Computed values

Q: What does r²SCAN give for Ti2ZnGa [P4/mmm]?
A: The phonon-limited basal-plane resistivity at 300 K is 19.51 micro-ohm cm, the phonon resistivity ρph parallel to c at T = 300 K is 42.70 micro-ohm cm, the electron-phonon coupling strength λ is 0.379 and the electron mean free path at 300 K is 4.910 nm.

Task: estimate the r²SCAN result for Ta6PtAg [Pm-3] (remark: doubtful: the average over energy may be far from the value at the Fermi level itself, and can even change the other way).
Answer: N(E) within ~0.2 eV of EF 1.061 states/eV per atom

Task: estimate the HSE06 result for CdAgBi [P63mc].
Answer: mean atomic volume 25.7 Å3/atom

Q: What does PET-MAD-S 1.6 (machine-learned potential) give for Sr2Au [Pnnm]?
A: The lowest zone-center optical phonon frequency (negative if imaginary) is 30.21 cm⁻¹.